Calculated properties

Calculations on the reaction Y-O-H* + Sn(NMe2)4 → Y-O-Sn(NMe2)3* + HNMe2 (next cycle's ligand exchange; following O-H* + YCp3 → O-Y(C5H5)2* + CpH and then O-Y(C5H5)2* + H2O → O-Y(C5H5)(OH)* + CpH and then O-Y(C5H5)(OH)* + H2O → O-Y(OH)2* + CpH; the grafted Y is bonded to three O and one OH of the surface) on α-cristobalite SiO2(101) with 4.9 single silanols per nm² (1.63 nm² cell) with HSE06-D3(BJ)//r²SCAN+rVV10 (remark: a surface group had already gained or lost an atom, unlike in the equation; the starting fragment isn't quite the equation's) yield a vacuum-referenced LUMO level of the slab after the step and desorption of any gaseous product of -1.10 eV.